First-principles data

- LiPb3 (No. 221): derived from r2SCAN and from Eliashberg theory (on PBEsol's linear response) thermodynamic critical field μ₀H_c(T = 0 K) 47 mT
- CaTaN2 (No. 166): derived from r2SCAN and from Eliashberg theory (on PBEsol's linear response) thermodynamic critical field μ₀H_c(T = 0 K) 120 mT
- Li2AuSn (No. 216): derived from r2SCAN and from Eliashberg theory (on PBEsol's linear response) thermodynamic critical field μ₀H_c(T = 0 K) 1 mT
- Li2IrSn (No. 216): derived from r2SCAN and from Eliashberg theory (on PBEsol's linear response) thermodynamic critical field μ₀H_c(T = 0 K) 0 mT